First-principles data

| Formula | Space group | Theory | C44 [GPa] | ν (Hill average) | Polycrystalline longitudinal elastic wave velocity vl [km/s] | Polycrystalline shear wave velocity [km/s] | ΘD (elastic) [K] |
|---|---|---|---|---|---|---|---|
| MoPt2Au | P4/mmm | EAM (force field) | 58.48 | 0.416 | 3.623 | 1.372 | 184.5 |